Simulation summary

The reaction O-H* + HfCl4 → O-HfCl3* + HCl at a full inhibitor layer of butyltrihydroxysilane (bound by Si(nBu)(OH)3 + OH* → SiC4H11O3* + H2O; 4.2 per nm²) on a-HfO$_{2}$ with a surface OH coverage of 6.7 per nm² (1.19 nm² of surface per supercell) was studied in rev-vdW-DF2//r2SCAN+rVV10 (remark: not checked against measurements; an unconfirmed saddle; one patch of a glass that a learned potential made; other bonds change too; the reference layer relaxed to a lower form), where its ΔE‡ (from the adsorbed state) equals 1.28 eV.
The reaction HfCp(NMe2)3 → Hf(NMe2)3* + C5H5* (HfCp(NMe2)3 = (cyclopentadienyl)tris(dimethylamido)hafnium) on bare WC(0001) with W termination (0.88 nm² of surface per supercell) was studied in rev-vdW-DF2//r2SCAN+rVV10 (remark: r2SCAN+rVV10 missed its lab check on barriers; a higher saddle may lie on the way; crowded by its periodic images), where its ΔE‡ (from the adsorbed state) equals 1.42 eV and its transition-state energy relative to the separated reactants equals -1.73 eV.
Within RPBE//r2SCAN+rVV10, an inhibitor layer of 1,2-ethanedithiol (bound by ethanedithiol → C2H5S2* + ½ H2) on clean W(110) (1.48 nm² of surface per supercell) (remark: r2SCAN+rVV10 missed its lab check on layers' densities and losses; a denser layer of further products may form) is found to have a saturation coverage θ$_{sat}$ (filled until no sites remain or further molecules gain over 2.0 eV less than the first) of 2.7 molecules per nm².
Within rev-vdW-DF2//r2SCAN+rVV10, the reaction O-[C3H9Si]* + TiI4 → O-TiI3* + [C3H9Si]I at a full inhibitor layer of (dimethylamino)trimethylsilane (bound by SiMe3(NMe2) + H* → SiC3H9* + C2H7N; 0.7 per nm²) on SiOCH model surface of methylated a-SiO$_{2}$ (2.8 Si-CH$_{3}$/nm², 1.4 OH/nm²) (1.45 nm² of surface per supercell) (remark: not checked against measurements; one patch of a glass that a learned potential made; the slab may have a lower form) is found to have a transition-state energy relative to the separated reactants of 1.67 eV, a ΔE‡ (from the adsorbed state) of 2.22 eV, a ΔE, separated reactants → adsorbed products of -0.44 eV and a reaction energy from the separated reactants to the separated products of -0.01 eV.
The reaction [C6H6N]* + Cu(dmap)2 → dmap* + [C6H6N]Cu(dmap) (Cu(dmap)2 = bis(1-dimethylamino-2-propoxo)copper) at a full inhibitor layer of aniline (bound by aniline → C6H6N* + ½ H2; 4.5 per nm²) on clean (100)-oriented TiN surface (lateral cell area 1.78 nm², under 10 Pa of gas) was studied in transition-state theory on optB88-vdW//r2SCAN+rVV10 (remark: not checked against measurements; from a constrained structure, not a true saddle; its electronic state is in doubt; the final products' energy is unknown; with estimated vibrations), where its common logarithm of the net per-site reaction rate in s⁻¹ at 150 °C, competition from other reactions ignored equals -56.0, its common logarithm of the net per-site reaction rate in s⁻¹ at 250 °C, competition from other reactions ignored equals -45.9 and its common logarithm of the net per-site reaction rate in s⁻¹ at 350 °C, competition from other reactions ignored equals -39.0.
H2 adsorbed on hydroxylated monoclinic ZrO2(-111), with 4.5 bridging OH per nm², carrying the product of O-H* + MoCp2H2 → O-MoH2(C5H5)* + CpH (lateral cell area 1.33 nm², under 10 Pa of gas) was studied in transition-state theory on r2SCAN+rVV10 (remark: not checked against measurements), where its log10 of the fractional coverage of physisorbed or chemisorbed intact molecules in equilibrium with the gas at 250 °C, not counting reactions equals -7.8.
The reaction Ru(EtCp)2 → C14H17Ru* + H* (by C-H scission; Ru(EtCp)2 = bis(ethylcyclopentadienyl)ruthenium) at a full inhibitor layer of (diethylamino)trimethylsilane (bound by SiMe3(NEt2) → SiC7H18N* + ½ H2; 1.9 per nm²), less one molecule per cell, on clean Ru(0001) (1.57 nm² of surface per supercell) was studied in r2SCAN+rVV10 (remark: not checked against measurements; the inhibitors move aside, over an unknown barrier), where its ΔE, separated reactants → adsorbed products equals -2.36 eV.
Within r2SCAN+rVV10, the reaction O-H* + Hf(NMe2)4 → O-Hf(NMe2)3* + HNMe2 (Hf(NMe2)4 = tetrakis(dimethylamido)hafnium) at a full inhibitor layer of bis(dimethylamino)dimethylsilane (bound by SiMe2(NMe2)2 + H* → SiC4H12N* + C2H7N; 1.9 per nm²) on OH-terminated disordered RuO$_{2}$ layer on Ru(0001) at 3.8 OH/nm², modelling native ruthenium oxide (1.57 nm² of surface per supercell) (remark: not checked against measurements; one patch of a glass that a learned potential made; the top may be a constrained point on the way into the layer) is found to have a transition-state energy relative to the separated reactants of -0.42 eV and an inhibitor-induced shift in transition-state energy (inhibited minus uninhibited surface, each at its best site) of 2.91 eV.